formula, system, theory, remark, result
"amorphous WO3 with an OH density of 4.1 nm⁻², as a model of native W oxide", "tricarbonyl(trimethylenemethane)ruthenium adsorbed on a full inhibitor layer of (dimethylamino)trimethylsilane (bound by SiMe3(NMe2) + H* → SiC3H9* + C2H7N; 2.7 per nm²), 1.46 nm² slab cell, gas phase at 10 Pa", transition-state theory on rev-vdW-DF2//r²SCAN+rVV10, not checked against measurements; one patch of a glass that a learned potential made; with estimated vibrations, "log10 of the equilibrium fractional coverage by the intact molecule at 250 °C, ignoring reactions -10.4"
bare Ru(0001) slab, "butanoic acid adsorbed, 1.01 nm² slab cell, gas phase at 10 Pa", transition-state theory on rev-vdW-DF2//r²SCAN+rVV10, this method missed its lab check on desorption, "log10 of the equilibrium fractional coverage by the intact molecule at 250 °C, ignoring reactions -3.5"
"HfO2 (amorphous, 6.7 surface F per nm²)", "RuO4 adsorbed, 1.19 nm² slab cell, gas phase at 10 Pa", transition-state theory on r²SCAN+rVV10, not checked against measurements; one patch of a glass that a learned potential made; the slab has a lower form, "log10 of the equilibrium fractional coverage by the intact molecule at 250 °C, ignoring reactions -2.5"
β-Si3N4(0001) with 6.0 OH and 6.0 NH per nm², "bis(cyclopentadienyl)dimethylhafnium adsorbed, 1.50 nm² cell, gas at 10 Pa", transition-state theory on ωB97M-V//r²SCAN+rVV10, not checked against measurements; the slab has a lower form, "log10 of the equilibrium fractional coverage by the intact molecule at 250 °C, ignoring reactions -7.2"
bare W(110), "(cyclopentadienyl)tris(dimethylamido)hafnium adsorbed on a full inhibitor layer of 1,2,4-triazole (bound by triazole → C2H3N3*; 2.7 per nm²), less one molecule per cell,, 1.48 nm² cell, gas at 10 Pa", transition-state theory on r²SCAN+rVV10, not checked against measurements; with estimated vibrations, "log10 of the equilibrium fractional coverage by the intact molecule at 250 °C, ignoring reactions 0.0"
"methyl-terminated amorphous SiO2 with residual OH (2.8 Si-CH3 and 1.4 OH per nm²), a model of SiOCH", "MoO2Cl2 adsorbed on a full inhibitor layer of acetic acid (bound by AcOH + OH* → C2H3O2* + H2O; 0.7 per nm²), 1.45 nm² slab cell, gas phase at 10 Pa", transition-state theory on rev-vdW-DF2//r²SCAN+rVV10, not checked against measurements; one patch of a glass that a learned potential made; the slab may have a lower form; with estimated vibrations, "log10 of the equilibrium fractional coverage by the intact molecule at 400 °C, ignoring reactions -10.1"
bare Mo(110) slab, "MoO2Cl2 adsorbed on a full inhibitor layer of methoxytrimethylsilane (bound by SiMe3(OMe) → SiC4H11O* + ½ H2; 2.6 per nm²), 1.54 nm² slab cell, gas phase at 10 Pa", transition-state theory on rev-vdW-DF2//r²SCAN+rVV10, not checked against measurements; with estimated vibrations, "log10 of the equilibrium fractional coverage by the intact molecule at 400 °C, ignoring reactions 0.0"
clean (100)-oriented TiN surface, "bis(ethylcyclopentadienyl)ruthenium adsorbed on a full inhibitor layer of butylamine (bound by BuNH2 → C4H10N* + ½ H2; 5.6 per nm²), less one molecule per cell,, 1.78 nm² slab cell, gas phase at 10 Pa", transition-state theory on optB88-vdW//r²SCAN+rVV10, not checked against measurements; with estimated vibrations, "log10 of the equilibrium fractional coverage by the intact molecule at 250 °C, ignoring reactions -4.3"
bare Cu(111) slab, "tetrakis(tert-butoxo)hafnium adsorbed on a full inhibitor layer of butylphosphonic acid (bound by BuPO3H2 → PC4H10O3* + ½ H2; 5.4 per nm²), 1.48 nm² slab cell, gas phase at 10 Pa", transition-state theory on optB88-vdW//r²SCAN+rVV10, not checked against measurements; with estimated vibrations, "log10 of the equilibrium fractional coverage by the intact molecule at 250 °C, ignoring reactions -9.1"
"non-crystalline TiO2 with 4.1 OH nm⁻², on which O-H* + MoCl5 → O-MoCl4* + HCl has taken place", "H2 adsorbed, 1.46 nm² slab cell, gas phase at 10 Pa", transition-state theory on rev-vdW-DF2//r²SCAN+rVV10, not checked against measurements; one patch of a glass that a learned potential made, "log10 of the equilibrium fractional coverage by the intact molecule at 250 °C, ignoring reactions -8.1"
amorphous Al2O3 with 7.2 OH per nm², "MoCl5 adsorbed on a full inhibitor layer of (dimethylamino)dimethyl(octyl)silane (bound by SiMe2(nOct)(NMe2) + H* → SiC10H23* + C2H7N; 2.7 per nm²), less one molecule per cell,, 1.11 nm² cell, gas at 10 Pa", transition-state theory on optB88-vdW//r²SCAN+rVV10, "not checked against measurements; energies may be too low, as the slab itself rearranged; it binds more strongly between the inhibitors; one patch of a glass that a learned potential made; rates may be too high at low temperature; the slab has a lower form; with estimated vibrations", "log10 of the equilibrium fractional coverage by the intact molecule at 400 °C, ignoring reactions -6.1"
hydrogen-terminated silicon (110) surface with one H atom on each topmost Si, "SiCl4 adsorbed, 1.25 nm² slab cell, gas phase at 10 Pa", transition-state theory on HSE06-D3(BJ)//r²SCAN+rVV10, not checked against measurements, "log10 of the equilibrium fractional coverage by the intact molecule at 250 °C, ignoring reactions -8.4"